Hf4GaC3 (space group P63/mmc) was studied in r²SCAN, where its bulk modulus equals 184 GPa.